Computed values

crystal; space group; system; functional; remark; result
Tm6Ni2Ga; Immm; (011) surface, ending in half a plane of Ga over Tm; DFT (r2SCAN); -; E_vac − EF 3.29 eV
Ba₅V₃O₁₂F apatite; -; Mo_V center; r2SCAN with HSE06 band edges; -; "no. of unpaired e⁻ (charge +1) 0.00; no. of unpaired e⁻ (charge 0) 1"
TbPdGa₂; Cmcm, no. 63; (110) surface, top layer Tb, then Pd; DFT (r2SCAN); -; Δz of surface Tb (positive away from the slab center) -0.24 Å
Bi₃ScS₆; R3̄, no. 148; neutral Va_Bi center, Bi-rich limit; r2SCAN+rVV10; -; "formation energy before relaxation 5.10 eV; variation of the total magnetic moment 0.8 Bohr magnetons"
zinc-blende AlAs; F-43m; C on As's site next to a vacancy of Al; hybrid DFT (HSE06); "C_As–v_Al can rearrange into a lower defect; v_Al can rearrange into a lower defect"; "binding energy of the complex for C_As (q = -1) + Va_Al (q = 0) ⇌ (C_As–Va_Al) (q = -1) (positive if bound) -0.27 eV; binding energy of the complex for C_As (q = -1) + Va_Al (q = -1) ⇌ (C_As–Va_Al) (q = -2) (positive if bound) -0.50 eV; binding energy of the complex for C_As (q = -1) + Va_Al (q = -2) ⇌ (C_As–Va_Al) (q = -3) (positive if bound) -0.76 eV"
ferroelectric orthorhombic hafnium oxide; -; nearest-neighbor Mg_Hf–Al_Hf pair; DFT (r2SCAN); "the host may rearrange around Al_Hf–Mg_Hf(0); the host may rearrange around Mg_Hf(0)"; binding energy of the complex for Al_Hf (q = 0) + Mg_Hf (q = 0) ⇌ (Al_Hf–Mg_Hf) (q = 0) (positive if bound) 1.24 eV
Be₂Sn₂As₃P; C2, no. 5; (001) surface, top layer a half-occupied layer of As, then Sn, from the bulk band edges; DFT (r2SCAN); -; ionization potential (IP) 4.79 eV
strontium magnesium tungstate (Sr₂MgWO₆); I4/m, no. 87; Nd_Sr center, at the defect's most favorable μ limit; r2SCAN with HSE06 band edges; further charges may be stable; formation energy with the Fermi level at midgap -1.18 eV